[r²SCAN] CdHg5S2Se2Te2 (space group C2) (remark: doubtful): formation energy per atom = -0.28 eV per atom
[DFT-LDA] Sn₃S₄Se₂ (space group P3m1, No. 156): elastic tensor component C13 = 18.43 GPa, elastic tensor component C33 = 30.82 GPa, elastic tensor component C44 = 11.31 GPa, Poisson's ratio (Voigt–Reuss–Hill average) = 0.255
[EV93] Ti₃CoAl₈ (space group P2/m, No. 10): electronic density of states near the Fermi level (within about 0.4 eV) = 0.489 states/eV per atom
[r2SCAN-L] Pt3Pb7 (space group Im-3m): electronic density of states near the Fermi level (within about 0.4 eV) = 0.499 states/eV per atom
[HSE] Fe3Pt2Ni5 (space group P4/mmm), (110) surface, 7.3 Å film (remark: doubtful: the run may have ended in a false, metastable or unconverged electronic or spin state): electronic density of states near the Fermi level (within about 0.2 eV) = 0.288 states/eV per atom, spin polarisation in the vicinity of the Fermi level = -3.71 %, max. atomic spin moment ms = 3.440 μB
[HISS] BaAuZn₂Ga (space group I4mm, No. 107), calcium-for-barium substitution, 1 out of 5: electronic density of states near the Fermi level (within about 0.4 eV) = 0.369 states/eV per atom
[HSE] MnNi₃Ga, slab cut parallel to the (110) plane, around 8 Å in thickness, indices relative to the ordered structure's axes, outermost Ni exchanged for Pt (remark: doubtful: the cells may differ in a second way, such as a distortion that only some of them made, so their differences needn't come from the stated change): electronic density of states near the Fermi level (within about 0.2 eV) = 0.288 states/eV per atom, spin polarisation in the vicinity of the Fermi level = -6.30 %, max. atomic spin moment ms = 4.253 μB
[r²SCAN] LaZnGe (space group I-4m2, No. 119): atomic volume = 23.1 Å^3/atom
[r²SCAN] Mo₂Al (space group P-3m1, No. 164), neutral aluminum on the molybdenum site, 27 atoms per supercell: average outward breathing displacement of the defect's nearest neighbours = 0.015 Å, largest displacement magnitude among host-lattice atoms = 0.136 Å
[PBEsol+D3] CuSbTe (space group P2₁3, No. 198), chlorine-for-tellurium substitution, 1 out of 8: electronic density of states near the Fermi level (within about 0.4 eV) = 0.508 states/eV per atom
[r²SCAN] Y2SnS (space group I41/amd): bulk modulus K = 69 GPa
[SevenNet-0 (machine-learned potential)] Ca2Mg3Au2Ga (space group Cm), (010) surface, 10.9 Å film: E_surf = 0.61 J/m²